First-principles data

Formula & Space group & Case & Theory & Result \\
\hline
PdPt5Ag2 & Immm & +0.8% uniaxial strain along [001] & EAM (force field) & lowest ω_opt(Γ) (< 0 if imaginary) 67.27 1/cm \\
ordered AgBr0.75I0.25 & #221 & - & vdW-DF-cx & E_f -0.49 eV/atom \\